Calculated properties

Crystal & Method & Remark & SD over sites of the (+1/-1) CTL (hydridic H only at q = -1) [eV] \\
\hline
interstitial H in amorphous SnO2 & HSE & a learned potential made the glass; not checked against measurements; the RPA puts such levels lower in energy & 0.28 \\